Simulation summary

Within ωB97M-V//ωB97X-D3(BJ), the gas-phase dissociation MoPhF5 → MoPhF4 + F (remark: not checked against measurements) is found to have a bond dissociation energy at 0 K of 2.89 eV. a t-Hf$_{0.5}$Zr$_{0.5}$O$_{2}$ (101) slab in vacuum (P42/nmc, 6 cation layers) (indexed on a 3.6 × 3.6 × 5.2 Å cell, Hf and Zr in alternate planes, bare, doped with 2 N for O and 1 O vacancy per 45 Å² cell, dopants in the second cation layer) was studied in one-shot HSE06 on r²SCAN+rVV10 orbitals and geometries (remark: not checked against measurements; the doped film is only metastable), where its solution energy (taking up NH3 and giving off H2O) equals 2.091 eV per N. the Σ57 (774)[1-10] symmetric tilt grain boundary in bcc W was studied in r²SCAN + Landauer transport (remark: this method missed its lab check; may not be converged), where its specific resistance equals 1.59 fΩ m², its mean electron reflection probability equals 57.1 % and its Landauer conductance per area equals 0.3590 ×10¹⁵ S/m². Within transition-state theory on ωB97M(2)//PBE0-D3(BJ), the gas-phase reaction Zn(NEtMe)2 + NH3 → Zn(NH2)(NEtMe) + HNEtMe (remark: not checked against measurements; the barrier from the reactants' complex may be much higher) is found to have a log10 of the rate per molecule in s⁻¹ under 100 Pa of the co-reactant (200 °C) of 1.2, a log10 of the rate per molecule in s⁻¹ under 100 Pa of the co-reactant (300 °C) of 1.4 and a log10 of the rate per molecule in s⁻¹ under 100 Pa of the co-reactant (400 °C) of 1.5. Within r2SCAN meta-GGA, the Frank partial bounding an intrinsic stacking fault in cubic BAs (F-43m, no. 216) (Burgers vector 1/3⟨111⟩, line along ⟨110⟩, fault plane (111), core structure: 5/7 ring, with every atom fourfold, dipole array with cores 14 Å apart) (remark: not checked against measurements; the cell has little or no gap, so it may not be converged) is found to have a smallest bond angle (at the As core) of 83 degrees and a largest bond angle (at the As core) of 139 degrees. Within HSE06 ΔSCF on r²SCAN+rVV10 geometries, a surface Ga atom (bonded to 3 As, and to Cl of the adsorbate; 0.3 Å below the adsorbate-free surface's top heavy atom) beside reacted HCl (split into Cl (on Ga) and H (on As)) on pristine GaAs(110) (coverage 0.74 per nm²) (remark: its lab check passed, but had no case like this; other products may be lower) is found to have a core-level Ga 2p3/2 binding-energy shift (relative to the substrate's own line) of -0.26 eV. Within r²SCAN-D4//ωB97X-D3(BJ), gaseous Si(CF3)4 (name: tetrakis(trifluoromethyl)silane) (remark: this method's mean absolute error is over its lab check's limit) is found to have an adiabatic electron affinity of 1.48 eV. the electron-induced dipolar dissociation of gaseous TaF$_{5}$(PH$_{3}$) into F⁻ and TaF$_{4}$(PH$_{3}$)⁺ was studied in r²SCAN-D4//ωB97X-D3(BJ) (remark: not checked against measurements), where its thermochemical threshold energy at 0 K equals 9.48 eV.